Simulation summary

According to DFT (PBEsol), Sn5Ge2Si3 (space group R3m) (remark: without LO-TO splitting) has a highest optical phonon frequency at Γ of 355 cm-1.
At the r2SCAN meta-GGA level, InGa3P2As2 (space group P3m1) (at 1 GPa) (remark: without LO-TO splitting) shows a highest optical phonon frequency at Γ of 376 cm-1.
According to rVV10, monoclinic Hf3S4Te2 (space group C2/m) (-1% (100) biaxial strain) (remark: without LO-TO splitting) has a highest optical phonon frequency at Γ of 315 cm-1.
At the DFT (PBEsol) level, monoclinic Sr5SeS3Te (space group Cm) (remark: without LO-TO splitting) shows a highest optical phonon frequency at Γ of 227 cm-1.
At the r2SCAN meta-GGA level, ferroelectric LiTaO3 (space group R3c) (remark: without LO-TO splitting) shows a highest optical phonon frequency at Γ of 918 cm-1.
According to MACE-MPA-0 (machine-learned potential), Zn2ZrO4 (space group C2/m) (remark: without LO-TO splitting) has a highest optical phonon frequency at Γ of 675 cm-1.
According to PET-OMAD-S (machine-learned potential), orthorhombic Ga2AsSb (space group Pmm2) (remark: without LO-TO splitting) has a highest optical phonon frequency at Γ of 248 cm-1.
According to PET-MAD-S 1.6 (machine-learned potential), Na2PbS2 (space group P-3m1) (remark: without LO-TO splitting) has a highest optical phonon frequency at Γ of 241 cm-1.
According to rVV10, W3MoS5Se3 (space group P3m1) (+1.6% uniaxial strain along [11-20], other dimensions held) (remark: without LO-TO splitting) has a highest optical phonon frequency at Γ of 431 cm-1.
According to SevenNet-l3i5 (machine-learned potential), trigonal LaZrPt2Ge2 (space group P-3m1) (remark: without LO-TO splitting) has a highest optical phonon frequency at Γ of 204 cm-1.
According to revPBE0, tetragonal Ca3Hf2O7 (space group I4/mmm) (remark: without LO-TO splitting) has a highest optical phonon frequency at Γ of 785 cm-1.
According to DFT (PBEsol), orthorhombic NbTaV (space group Imma) ([100], [001] shear strain component = +3%) (remark: without LO-TO splitting) has a highest optical phonon frequency at Γ of 343 cm-1.